First-principles data

With RPBE//r²SCAN+rVV10, we obtain for the etch step (*O)SiF3 + FNO(g) → *ONO + SiF4(g) (FNO breaking the last Si-O back bond; once the site has reacted with 2 HF) on amorphous SiO₂ slab carrying 4.1 F atoms per nm² of surface (at the Si that starts bonded to F at 1.56, F at 1.57, F at 1.57 and O at 1.60 Å, whose 1.60 Å bond breaks, 1.45 nm² cell) (remark: r2SCAN+rVV10 missed its lab check on barriers; a lower path may exist; one patch of a glass that a learned potential made; one site of one small amorphous model; the surface is metastable, as it has a lower form) an E_a (from the adsorbed state) of 1.22 eV, a TS energy relative to isolated reactants of 0.95 eV and a ΔE‡_rev (adsorbed products → TS) of 0.26 eV. With ωB97X-D3(BJ), we obtain for the gas-phase protolysis NiCl2 + HI → NiClI + HCl a d(Ni–I) of the new bond in the first product of 2.37 Å, a Mayer bond order of the new Ni-I bond in the first product of 1.31, a Hirshfeld atomic charge of nickel in product 1 of 0.34 e, a H-Cl distance (new bond, second product) of 1.28 Å and a Mayer bond order of the second product's new hydrogen–chlorine bond of 0.99. Calculations on the aqueous cleavage of the Si-N bond of Si(OSiH3)2(NH2)-NHSiH3 (a cluster model of silicon oxynitride) by HO2⁻ (keeping its O-O bond) (3 further explicit waters, etchant at 1 mol/L, associative path) with ωB97M-V/SMD//B3LYP-D4 (remark: this method missed its lab check; probably overstates the barrier, as another protonated group would leave first; ωB97M-V's Si-N barriers are far below those from measured etch rates) yield a gas-phase electronic component of the free-energy barrier at 25 °C of 31.0 kJ mol⁻¹, a continuum solvation contribution to the Gibbs energy of activation at 25 °C of 14.5 kJ mol⁻¹, a ZPE correction to the activation free energy at 25 °C of -7.1 kJ mol⁻¹, a finite-temperature enthalpy correction to the Gibbs free energy barrier (without ZPVE) at 25 °C of -0.9 kJ mol⁻¹ and a contribution of the entropy of activation to ΔG‡ at 25 °C (−TΔS‡) of 1.9 kJ mol⁻¹. Calculations on the gas-phase ligand exchange Zr(N(CH3)2)4 + Si2H6 → ZrH(N(CH3)2)3 + CH3N(CH3)SiH2SiH3 with PBE0-D3(BJ)//ωB97X-D3(BJ) (remark: not checked against measurements; the saddle lies below the separated products) yield an activation enthalpy at 298 K relative to the separated reactants on the singlet surface of 8.5 kJ mol⁻¹. With rev-vdW-DF2, we obtain for the band of the wag of CH2 bonded to C and Si (mixed with the rock of CH3 bonded to C; twist of CH2 bonded to C and Si; 2 modes per cell) at the reacting site after the step O-H* + Si(nPr)Cl3 → O-Si(nPr)Cl2* + HCl on α-Al₂O₃(0001) (hydroxylated, bridging OH: 15.3 nm⁻²) (1.4 nm² cell) (remark: not checked against measurements; the product may have lower forms) an I_IR per cell (E ⊥ surface) of 4.8 km/mol. Calculations on cleavage through a sheet of Si on Ir sites in the (111) plane of Ir (space group Fm-3m) (3.91 Si per nm² or 1 per 4 primitive cells of the plane, neutral cell, cut between atomic planes 2.22 Å apart) with PBEsol on rescaled r²SCAN geometries (remark: not checked against measurements) yield an energy per unit cross-sectional area to cleave into two relaxed surfaces of 4.93 J m-2. With r²SCAN+rVV10, we obtain for the band of the umbrella of CH3 bonded to C (mixed with the wag of CH2 bonded to C and N; 4 modes per cell) at the reacting site after the step Hf(NEtMe)4 → Hf(NEtMe)3* + NEtMe* on Ge(100)-p(2×2) (clean, buckled dimers) (1.3 nm² cell) (remark: not checked against measurements; the product may have lower forms) an I_IR per cell (E ⊥ surface) of 0.8 km/mol. Calculations on a substitutional lanthanum impurity at the germanium site in argutite (GeO₂) with DD-RSH-CAM yield a nearest-neighbor La-O distance (charge state +1) of 2.22 Å, a displacement of La from the lattice site in charge state +1 of 0.43 Å, a nearest-neighbor La-O distance (charge state 0) of 2.14 Å, a displacement of La from the lattice site in charge state 0 of 0.41 Å, a nearest-neighbor La-O distance (charge state -1) of 2.17 Å and a displacement of La from the lattice site in charge state -1 of 0.32 Å. With r²SCAN on r²SCAN+rVV10 geometries, we obtain for an F atom (bonded to Cl; F-Cl 1.65 Å) of intact adsorbed ClF3 on am-HfO₂ with a surface F concentration of 6.7 at./nm² (coverage 0.84 per nm²) (remark: one small patch, and a learned potential made the glass; the surface is metastable, as it has a lower form; partly dissociated, with a bond stretched by over 18%; at best metastable, as a reacted form is lower; less sure, as electrons probably drifted into a level that the hole pulls down) a Bader charge of F with the core hole (hole charge included) of 0.12 e and a ΔN_Bader of the adsorbate (core-hole state minus ground state, overestimates charge transfer) of 0.29. With dielectric-dependent r²SCAN hybrid on r²SCAN geometries, we obtain for substitutional Ge on the Al site at the Al-core 30° Shockley partial in AlSb (space group F-43m, cubic) (Burgers vector 1/6⟨112⟩, line along ⟨110⟩, glide plane (111), core structure: glide set, with its core atoms paired along the line, one defect per 17.5 Å of line) (remark: the same calculation in r2SCAN missed its lab check in Si; includes the potential of a charged line, which depends on the cell) an E_b to the dislocation (q = +1, E_b > 0 attractive) of 0.95 eV. Calculations on an O atom (bonded to 4 Zn; 3.28 Å from the defect) at an O vacancy holding one H (charge +1; as H on metal; the missing O was bonded to 1 Ga and 2 Zn; nearest metals Ga at 1.8 Å, Zn at 1.9 Å, Zn at 2.4 Å, Zn at 3.3 Å and Zn at 3.4 Å) in amorphous Ga-Zn-O with Ga:Zn = 1:2 with HSE06 on r²SCAN geometries (remark: such values missed their lab check; a learned potential made the glass) yield a C_Q (e²qQ/h) of ¹⁷O of 2.63 MHz. With PBEsol on rescaled r²SCAN geometries, we obtain for diffusion of interstitial phosphorus in TaC (space group Fm-3m, cubic) (at rest P takes a site of C and pushes that atom out) (remark: not checked against measurements; the small cell strains the interstitial, raising its energy; the small cell strains the saddle, raising its energy; reaching this path from the most stable site may cost more) a classical energy barrier to three-dimensional migration (no ZPE) of 2.89 eV and an activation energy for three-dimensional migration including r2SCAN zero-point energy of 2.88 eV. Calculations on the etch step CH3F(g) → CH3 (on 3 Re) + F (on 3 Re) (CH3F breaking its C-F bond) on Re(0001) at zero adsorbate coverage (1.05 nm² cell) with transition-state theory on r²SCAN+rVV10 (remark: not checked against measurements) yield a base-10 logarithm of the forward rate per unoccupied site in s⁻¹, from the gas at 1 Torr, 25 °C of -8.9, a base-10 logarithm of the forward rate per unoccupied site in s⁻¹, from the gas at 1 Torr, 250 °C of -3.4, a base-10 logarithm of the forward rate per unoccupied site in s⁻¹, from the gas at 1 Torr, 600 °C of -0.2, a base-10 logarithm of the forward rate constant in s⁻¹ at 25 °C, with the adsorbed state as the initial state of -4.9, a base-10 logarithm of the forward rate constant in s⁻¹ at 250 °C, with the adsorbed state as the initial state of 3.1 and a base-10 logarithm of the forward rate constant in s⁻¹ at 600 °C, with the adsorbed state as the initial state of 7.5. With PBEsol (partly with r²SCAN force constants) + T-matrix and Boltzmann transport, we obtain for a substitutional magnesium impurity at the carbon site in 3C-SiC (neutral, Mg relaxed off the site, like an interstitial beside a vacancy) (remark: the same calculation in r2SCAN missed its lab check; may not be converged in the phonon mesh; from a small supercell, whose images affect the defect strongly) a k_L (300 K, defect conc. 1e17 cm⁻³) of 478 W m⁻¹ K⁻¹, a lattice thermal conductivity at 300 K for a defect concentration of 1 × 10¹⁸ cm⁻³ of 445 W m⁻¹ K⁻¹, a κ_L at 300 K with 1 × 10¹⁹ defects/cm³ of 319 W m⁻¹ K⁻¹ and a lattice thermal conductivity κ_L (300 K, 1e20 defects/cm³) of 148 W m⁻¹ K⁻¹. With HISS, we obtain for a Si vacancy defect near the (001) Si/Si₂N₂O interface (0.9 Å into the Si from interface 1, at a site bonded to 2 N + 2 Si) (remark: one site in one model; a nearby site is lower; a lower state of another sort isn't counted; includes a wider rearrangement of the stack; the carrier is trapped on other atoms nearby; its rebonding leaves an atom further out short of a bond; the same calculation in HSE06 missed its lab check) a (+2/+1) charge transition level above the Si VBM of 0.34 eV, a (+1/0) charge transition level above the Si VBM of 0.63 eV and a (0/-1) charge transition level above the Si VBM of 1.16 eV. With DFT (r2SCAN), we obtain for a freestanding 1.12 nm (110) film of Mo₃Si (space group Pm-3n, cubic) (13 atomic layers, both faces Si-terminated) (remark: this method missed its lab check on elements' work functions) a WF of 4.59 eV. With DFT (r2SCAN), we obtain for a Zn atom (bonded to 5 O; 2.78 Å from the defect) at an O vacancy holding one H (charge -1; as H on metal; the missing O was bonded to 1 In and 2 Zn; nearest metals Zn at 1.9 Å, Zn at 2.0 Å, In at 2.4 Å, In at 2.7 Å and Zn at 2.8 Å) in amorphous oxide with a metal composition of In:Ga:Zn = 5:1:6 (remark: not checked against measurements; a learned potential made the glass; metals trap two of the electrons, and in HSE06 such forms are almost never as stable as charge +1; without the cell's charged background, about 0.2 eV higher per unit of positive charge; with the core hole its sign may differ) an initial-state Zn 1s core-level shift (CLS) from the mean Zn binding energy in the defect-free film of 0.44 eV and a Zn 1s BE shift (initial state only, same atom, defective minus pristine) of 0.35 eV. Calculations on the reaction Rh(hfac)(CO)2* → Rh(CF3C(O)CC(CF3)O)(CO)2* + H* on Rh(111) precovered with 5.7 NH per nm² (1.57 nm² cell, hfac: hexafluoroacetylacetonate) with harmonic transition-state theory on r²SCAN+rVV10//rev-vdW-DF2 (remark: the same calculation in rev-vdW-DF2 missed its lab check on clean surfaces' barriers; the barrier may be too high, as the path starts above the reactants' lowest state; the slab's lower magnetic state isn't used; may be too fast, as any rise to the separated fragments isn't counted) yield a log10(k_f/s⁻¹) at 200 °C of -5.3, a log10(k_f/s⁻¹) at 300 °C of -2.2, a log10(k_f/s⁻¹) at 400 °C of 0.0 and a log10 of the reactive uptake coefficient at 300 °C, excluding site blocking by the layer of 0.0. With hybrid DFT (HSE06), we obtain for Zn on La's site in hexagonal La2O3 (space group P-3m1) (charge +1, spin 1, about Cs symmetry, nucleus: O with 5 La at 2.70 to 2.78 Å and 4 O at 2.95 to 3.11 Å, with the most spin, mean of 2 alike) (remark: a lower, rearranged state exists) a principal component of A(¹⁷O) with the smallest absolute value of 42.7 MHz, an intermediate-magnitude principal value of the ¹⁷O hyperfine tensor of 43.1 MHz, a ¹⁷O A-tensor eigenvalue of largest magnitude of -145 MHz and a core spin-polarisation contribution to A_iso(¹⁷O) of 54.0 MHz. With HSE06 ΔSCF on r²SCAN geometries, we obtain for C on Si's site next to Ti on Si's site in beta-Si3N4 (space group P63/m) (charge -2, atom: N with 1 C at 1.41 Å, 1 Si at 1.69 Å and 1 Ti at 1.92 Å, 1.4 Å from the defect) (remark: such values missed their lab check; the ground state's spin is unsure) a N 1s core-level shift relative to the same site in the perfect crystal of -1.47 eV and a ΔE_B(N 1s) relative to the perfect-crystal N site average of -1.37 eV. With DFT (r2SCAN), we obtain for a Ga atom (bonded to 4 O; 3.61 Å from the defect) at an O vacancy (charge 0; the missing O was bonded to 3 In and 1 Ga; nearest metals Ga at 1.6 Å, In at 2.1 Å, In at 2.6 Å, In at 2.6 Å and Ga at 3.6 Å) in amorphous In-Ga-O with In:Ga = 1:1 (remark: not checked against measurements; a learned potential made the glass; with the core hole its sign may differ) an initial-state Ga 1s core-level shift (CLS) from the mean Ga binding energy in the defect-free film of 0.50 eV and a Ga 1s BE shift (initial state only, same atom, defective minus pristine) of 0.03 eV. Calculations on an O atom (neighbours Ga at 1.87 Å (which has 5 O), Ga at 1.87 Å (4 O), Ga at 1.96 Å (5 O)) in a-InGaZnO₄ at a low density of 4.75 g/cm³ (defect-free, quenched sample 7, 1 eV broadening, energy scale calibrated to ZnO's measured peak) with r²SCAN with a full core hole (remark: not checked against measurements; a learned potential made the glass) yield an O K-edge absorption cross section at the 1st of 2 peaks of 1.32 Mb and an O K-edge XAS peak cross-section (peak 2 of 2) of 1.08 Mb. Calculations on the complex formed by a substitutional yttrium impurity at the aluminum site and a substitutional yttrium impurity at the aluminum site in wurtzite AlN (charge -1, spin 1/2, about Cs symmetry, nucleus: Y with 5 N at 2.15 to 3.03 Å, part of the defect and with the most spin, mean of 2 alike) with r²SCAN on HSE06 geometries (remark: hardly checked against measurements for such a metal; the orbital term is left out, and may be large; the isotropic part lacks core polarization) yield an isotropic hyperfine constant a of yttrium-89 of -44.3 MHz and an Y-89 axial HFCC b (A∥ = a_iso + 2b) of -11.3 MHz. With LC-ωPBE-D3(BJ)/SMD//B3LYP-D4, we obtain for the aqueous cleavage of the Ge-Si bond of Ge(SiH3)2(OH)-SiH3 (a cluster model of SiGe) by acid hydrolysis with H3O⁺ (3 further explicit waters, etchant at 1 mol/L, direct path with no adduct) (remark: this method missed its lab check; probably too high, as the hydronium must stay beside the bond; ωB97M-V's barriers for Ge and SiGe are far above those from measured etch rates) a free energy of activation ΔG_act (25 °C, max. rise from reactants or any prior minimum) of 191.1 kJ mol⁻¹ and a per-bond log10 TST rate (rate in s⁻¹) for 1 M etchant at T = 25 °C of -20.7.